Computed values

Crystal, Symmetry, Case, Functional, Remark, Result
α-cristobalite SiO2(101) with 4.9 single silanols per nm², -, "band of the bend of OH bonded to Hf and Si (the lower in wavenumber of 2 such; one mode per cell) at the reacting site before the step Hf-O-H* + HfCl4 → Hf-O-HfCl3* + HCl (earlier: HfCl4 binds at O-H and loses Cl as HCl, then H2O replaces the grafted group's Cl with OH, releasing HCl (three times)), 1.6 nm² cell", r2SCAN+rVV10, "such values missed their lab check in r2SCAN+rVV10; less sure, as it couples to atoms that were held", wave number (harmonic) 522 1/cm
4H-SiC, P63mc, "P on Si's site next to interstitial O, 4H polytype, charge +1, C1 symmetry, local vibrational mode: the highest of 3 found about its light atoms, an asymmetric C-O-Si stretch", RPBE at r2SCAN's lattice, "the defect has a further local mode, which wasn't calculated", wave number within the harmonic approximation 1248 1/cm
clean Si(111)-2×2 with adatoms, -, "gain peak (mostly the Si-H stretch of SiH bonded to four Si) in the infrared difference spectrum (after less before, reacting groups only, field normal to the surface, 20 cm-1 line width) of the step PH3(g) → PH2* + H* (at an adatom and the nearest rest atom (bare Si and bare Si)), 1.5 nm² supercell", r2SCAN+rVV10, the product may have lower forms, wave number (harmonic) 2127 1/cm
"Ge(100)-(2×1), with one OH and one H on each dimer, and every OH on the same side of the row", -, "band of the Ge-O stretch of OH bonded to Ge (2 modes per cell) at the reacting site before the step O-H* + Hf(NEtMe)4 → O-Hf(NEtMe)3* + HNEtMe, 1.3 nm² cell", r2SCAN+rVV10, -, intensity-weighted band center in the harmonic approximation 651 1/cm; harmonic wavenumber after deuteration (H → D) 638 1/cm
corundum (aluminum oxide), -, "(V_O–C_Al) defect complex, charge +1, C1 symmetry, local vibrational mode: the highest of 2, mainly a stretch of O-C", RPBE at r2SCAN's lattice, "its lab check passed, but had no case like this", wave number within the harmonic approximation 1120 1/cm
monoclinic hafnia, P2_1/c, "(H_i–Ba_Hf) defect complex, charge -1, C1 symmetry, local vibrational mode: the 2nd highest of 2, a bend or wag of H across its bond to O", RPBE at r2SCAN's lattice, -, wave number within the harmonic approximation 902 1/cm
β-silicon nitride, -, "(P_Si–C_Si) defect complex, charge -3, C1 symmetry, local vibrational mode: the 2nd highest of 5 found about its light atoms, in a phonon gap", PBEsol at r2SCAN's lattice, "its lab check passed, but had no case like this; the defect has a further local mode, which wasn't calculated; further local modes may be missing", wave number within the harmonic approximation 807 1/cm
otherwise clean GaN(10-10), -, "loss peak (mostly the N-H stretch of NH bonded to three Ga) in the infrared difference spectrum (after less before, reacting groups only, field normal to the surface, 20 cm-1 line width) of the step H* + H* → H2(g) (at two bonded surface atoms (Ga-H and N-H)), 1.3 nm² supercell", r2SCAN+rVV10, the product may have lower forms, wave number (harmonic) 3428 1/cm